Computed values

Compound & Theory & Remark & Electronic reaction energy [eV] & Reaction free energy with each gas at 1 bar (200 °C) [eV] & Reaction free energy with each gas at 1 bar (300 °C) [eV] & Reaction free energy with each gas at 1 bar (400 °C) [eV] \\
\hline
reaction 15/2 Cu(s) + Si2H6(g) → 1/2 Cu15Si4(s) + 3 H2(g) & rev-vdW-DF2 & not checked against measurements & -1.09 & -2.24 & -2.45 & -2.66 \\
reaction Ni(CO)4(g) + Al(CH3)3(g) → NiAl(s) + 3/2 C2H6(g) + 4 CO(g) & RPBE//rev-vdW-DF2 & this method missed its lab check, putting depositions too far uphill & 0.51 & -1.47 & -1.87 & -2.26 \\